- Li3MnN2 (Pn-3m, no. 224): DFT-r2SCAN volume 9 A^3/atom